Formula, Space group, Method, Remark, Result
GeSeS, "Pmm2, no. 25", HSE, -, calculated min. direct gap 0.90 eV; bandgap calculated with spin–orbit coupling (SOC) 0.92 eV
Ti₂V₃Si₄, "P2₁/c, no. 14", r²SCAN, -, elastic constant C46 -3.9 GPa
BaPd₂Ge, "Pmmn, no. 59", r²SCAN, -, L* (CIELAB colour) 78; a* (CIELAB colour) -2; CIE 1976 b* coordinate 18; CIELAB chroma 18
MoPd₁₂Zn₃, "P4/mmm, no. 123", r²SCAN, -, formation enthalpy -0.27 eV/atom
Gd2In, P63/mmc, r²SCAN, -, absorptive part of the interband relative permittivity at 0.5 eV 25; absorptive part of the interband relative permittivity at 0.75 eV 22; absorptive part of the interband relative permittivity at 1 eV 29; absorptive part of the interband relative permittivity at 1.25 eV 24; absorptive part of the interband relative permittivity at 1.5 eV 19; absorptive part of the interband relative permittivity at 2 eV 15
BiSbI₆, "C2, no. 5", r2SCAN+rVV10 shifted to the HSE06 gap, -, calculated blueshift of the absorption onset from the bandgap 0.04 eV; absorption threshold for vertical transitions at α = 10 μm⁻¹ 2.87 eV; direct absorption coefficient at 589 nm 0.00 per μm; η_max of an ideal 0.5 μm thick solar cell (direct transitions only) 9.5 %
Ba2NiCuP2, P-6m2, r²SCAN, "metallic, and in good metals electrons carry most of the heat", Pugh's ratio B/G 1.81; compressional wave velocity 4.62 km s⁻¹; transverse acoustic velocity 2.61 km s⁻¹; Debye sound velocity vD 2.90 km s⁻¹; characteristic Debye temperature Θ 305 K; glass limit of κ_lat 0.68 W m⁻¹ K⁻¹
Pb₂Np₃S₈, "C2/m, no. 12", r2SCAN+rVV10, -, electron m* (∥ c) 8.3 m_e; electron m* (∥ b) 13 m_e